Compound, Symmetry, Functional, Volume per atom [Å³/atom]
ZnBe2S3, Imm2, r2SCAN+rVV10, 15.9
CsCuSiTe2S, C2221, r2SCAN+rVV10, 30.8